Calculated properties

We ran Meep, on PBEsol on Co3Pd4 (space group R-3m) (gap: HSE06, wavelength: 365, period: 100, width: 30, height: 150) and found that its wire-grid extinction ratio at 365 nm is 25.5 dB and its wire-grid transmittance at 365 nm is 71 %.

When Cu2Gd2Sn (space group Cmmm) is calculated with r²SCAN (remark: the magnetic order is undecided), the magnetic moment is 0.0 μB/atom.

When tripotassium hexafluorogallate (space group Fm-3m) is calculated with BSE on r2SCAN, the linear dichroism of the F K edge is 0.00 Mb and the depth of the F K edge's first peak under the conduction band by the Bethe-Salpeter equation is 2.7 eV.

When AlPdPr (space group P-62m) is calculated with r²SCAN, the density is 7.06 g/cm³, the energy above competing phases is 8 meV/atom and the states at Fermi level is 0.59 per eV per atom.

When padmaite (BiPdSe) is calculated with HSE06, intrinsic part, bands filled at 300 K, the spin Hall conductivity in HSE06 is 452 ħ/e S/cm and the spin Hall conductivity in HSE06 with the spin along its own flow is 17 ħ/e S/cm.

We ran strained cells' levels (r2SCAN, without spin-orbit coupling) on Lu2SSe2 (space group Immm) and found that its holes' deformation potential is 2.6 eV.

When SrPH (space group R3m) is calculated with HSE06+D3, the volume is 20 Å³/atom.

We ran r²SCAN on the (20-1) surface of Bi3ScS6 (space group P21/m) and found that its surface energy is 0.2 J/m2.